When Ge2Sb2Se5 in Cm (+1.5% uniaxial strain along [100]) is calculated with evGW0@r2SCAN, the calculated VBM–CBM gap is 0.2 eV. We ran PBEsol+DMFT on Ni3CoFe in R3m and found that its calculated VBM–CBM gap is 0.0 eV. When TiLi2Br6 in P-31m is calculated with HSE06+D3, the calculated VBM–CBM gap is 2.8 eV. When BiMoN3 in Ama2 (+2% uniaxial strain along [100]) is calculated with HSE06, the cell volume per atom is 15 Å³ per atom. When AuPdPt2Mg4 in R-3m is calculated with HISS, the average DOS within approximately ±0.2 eV of the Fermi level is 0.268 states/eV per atom. When Sn2Mn3Se2 in R-3m is calculated with SevenNet-l3i5 (machine-learned potential), the lowest q = 0 optical phonon frequency ν_opt (minus sign if imaginary) is 22.63 cm⁻¹. When Sn2Mn2Yb in I4/mmm is calculated with PBEsol (remark: not the ground state; 4f moments left out), the net magnetization is 1.0 Bohr magnetons per atom. We ran r²SCAN on GaScRbF7 in Imma (remark: doubtful) and found that its hole effective mass m_h* harmonically averaged over directions is 7.305 m₀.